DFT results

Crystal; Symmetry; System; Functional; Remark; Result
ScGaAl2N4; Pmm2; +1.5% biaxial strain in the (001) plane; vdW-DF2; -; "strain energy per atom 3.517 meV/atom; mean in-plane stress σ∥ (positive = tensile) 3.013 GPa"
Ta-Cr-Fe compound Ta₂CrFe; Fm3̄m, #225; +3% biaxial strain in the (001) plane; PET-OMat-S (machine-learned potential); -; "strain energy per atom 32.66 meV/atom; mean in-plane stress σ∥ (positive = tensile) 11.53 GPa"
BaLa2SnO6; R3; -3% uniaxial strain along [0001]; r2SCAN+SOC; -; "strain energy per atom 3.239 meV/atom; uniaxial stress (+ tensile, − compressive) -2.022 GPa"
Cs2MgH4; I4/mmm; -0.8% uniaxial strain along [100]; SevenNet-l3i5+D3(BJ) (machine-learned potential); -; "strain energy per atom 0.150 meV/atom; uniaxial stress (+ tensile, − compressive) -0.315 GPa"
Hg3Zn5S5Se3; P3m1; -2.4% biaxial strain in the (0001) plane; DFT-PBEsol; -; "strain energy per atom 8.833 meV/atom; mean in-plane stress σ∥ (positive = tensile) -2.680 GPa"
BC8 silicon; -; +3% uniaxial strain along [001]; MACE-MPA-0 (machine-learned potential); -; "strain energy per atom 5.857 meV/atom; uniaxial stress (+ tensile, − compressive) 3.435 GPa"
B19 TiPt; -; +2.25% shear strain between [100] and [010]; PET-OMat-S (machine-learned potential); -; "strain energy per atom 1.429 meV/atom; shearing stress 1.317 GPa"
TaP; I41md; +1.6% biaxial strain in the (001) plane; Hartree-Fock+SOC; -; "strain energy per atom 11.80 meV/atom; mean in-plane stress σ∥ (positive = tensile) 7.036 GPa"
LiIBr₂; P6₃/mmc, #194; -2% uniaxial strain along [1-100]; DFT-PBEsol; -; "strain energy per atom 0.696 meV/atom; uniaxial stress (+ tensile, − compressive) -0.372 GPa"
titanium orthosilicate; Cmmm, #65; +3% shear strain between [010] and [001]; DFT-r2SCAN; -; "strain energy per atom 3.277 meV/atom; shearing stress 3.835 GPa"
SiGe; P2₁, #4; -3% uniaxial strain along [100]; PET-MAD-S 1.6 (machine-learned potential); -; "strain energy per atom 9.160 meV/atom; uniaxial stress (+ tensile, − compressive) -5.053 GPa"
Cs2P2SO5; Imm2; +2% biaxial strain in the (001) plane, other dimensions held; DFT-PBEsol; -; "strain energy per atom 1.845 meV/atom; mean in-plane stress σ∥ (positive = tensile) 0.601 GPa"
bromellite (beryllium oxide); -; -2.25% uniaxial strain along [0001], other dimensions held; PET-OMAD-S (machine-learned potential); -; "strain energy per atom 5.327 meV/atom; uniaxial stress (+ tensile, − compressive) -11.06 GPa"
Sr-Ni-Au-Cd compound SrNiAuCd; R3m, #160; +4.5% biaxial strain in the (11-20) plane; DFT (LDA); doubtful; strain energy per atom 20.81 meV/atom
Co-Ni-Al compound Co₂NiAl; P4/mmm, #123; -2% uniaxial strain along [110]; PET-OMat-S (machine-learned potential); -; "strain energy per atom 3.041 meV/atom; uniaxial stress (+ tensile, − compressive) -4.773 GPa"
InAl₄PAs₄; R3m, #160; +2% biaxial strain in the (0001) plane; PET-OMat-S+D3(BJ) (machine-learned potential); -; "strain energy per atom 8.415 meV/atom; mean in-plane stress σ∥ (positive = tensile) 2.821 GPa"